Calculated properties

Task: estimate the r2SCAN meta-GGA result for Sc-site W at the Σ11 (113) symmetric grain boundary ([1-10] tilt axis) of L12-type Al₃Sc (most stable solute configuration, Γ = 1/1.11 atoms/nm²).
Answer: solute-to-nearest-Al distance for the W solute 2.67 angstrom, solute-to-nearest-Sc distance for the W solute 2.94 angstrom, Bader charge of solute W -2.85 e and Voronoi volume V_V of solute W 16.7 Å3